First-principles data

Q: What does PET-OMAD-S (machine-learned potential) give for TaTiHf4Nb2Si8 (Cmmm) (remark: doubtful: the cell and its end members may not have kept one structure)?
A: The ΔE_mix vs. Pmmm TiHf2NbSi4 and Pmmm TaHf2NbSi4 is -0.239 meV atom⁻¹.